Computed values

trigonal Na2LiF3 in P-3m1, -1% equibiaxial strain in (0001) by RPBE -> volume 12 Å³ per atom
ScSb3SeTe5 in Pm by PBE+D3(BJ) -> volume 30 Å³ per atom
ZrFe6Si6 in Cmmm, +2.25% uniaxial strain along [1-100] by PET-OMat-S (machine-learned potential) -> volume 12 Å³ per atom
tetragonal strontium lanthanum gallate in I4mm, -1.5% equibiaxial strain in (110) by PET-OMat-S+D3(BJ) (machine-learned potential) -> volume 13 Å³ per atom